First-principles data

Within CAM-B3LYP, YLuAl2O6 [P-3m1] (fixed YLuSc2O6 cell) is found to have a calculated E_g (direct) of 7.847 eV.